First-principles data

r²SCAN run on rhombohedral perovskite KNbO₃, ε_[11̄00] = +1.5%, uniaxial finished: lattice constant c = 6.977 Å, density = 4.566 g/cm³, mean distance to the nearest neighbour = 2.060 Å, shortest distance from Nb to its first shell of neighbours = 1.856 Å, longest distance from Nb to its first shell of neighbours = 2.250 Å, mean transverse strain = -0.421 %; vs experiment: unstrained KNbO3 (distorted perovskite, Amm2): density 4.62 g/cm³